{"compound": "TiRe", "space_group": "Pm-3m", "method": "hybrid DFT (HSE06)", "remark": "not checked against measurements", "areal ballistic conductance for transport normal to the (001) plane [×10¹⁵ S/m²]": 1.22, "areal ballistic conductance for transport normal to the (110) plane [×10¹⁵ S/m²]": 1.18, "areal ballistic conductance for transport normal to the (111) plane [×10¹⁵ S/m²]": 1.19, "direction-averaged specific Sharvin conductance [×10¹⁵ S/m²]": 1.19}
{"compound": "B20 RhSi", "space_group": "P213", "system": "r2SCAN structure", "method": "DFT (PBEsol)", "areal ballistic conductance for transport normal to the (001) plane [×10¹⁵ S/m²]": 0.0976, "areal ballistic conductance for transport normal to the (110) plane [×10¹⁵ S/m²]": 0.100, "areal ballistic conductance for transport normal to the (111) plane [×10¹⁵ S/m²]": 0.102}
{"compound": "Li2PtGa", "space_group": "F-43m", "method": "TASK", "remark": "not checked against measurements", "areal ballistic conductance for transport normal to the (001) plane [×10¹⁵ S/m²]": 0.893, "areal ballistic conductance for transport normal to the (110) plane [×10¹⁵ S/m²]": 0.847, "areal ballistic conductance for transport normal to the (111) plane [×10¹⁵ S/m²]": 0.843, "direction-averaged specific Sharvin conductance [×10¹⁵ S/m²]": 0.861}
{"compound": "La2B3Cl", "space_group": "P-6m2", "system": "at the r2SCAN equilibrium geometry", "method": "r2SCAN + SOC", "areal ballistic conductance for transport normal to the (0001) plane [×10¹⁵ S/m²]": 0.195, "areal ballistic conductance for transport normal to the (10-10) plane [×10¹⁵ S/m²]": 0.165, "areal ballistic conductance for transport normal to the (11-20) plane [×10¹⁵ S/m²]": 0.165, "areal ballistic conductance for transport normal to the (10-11) plane [×10¹⁵ S/m²]": 0.186}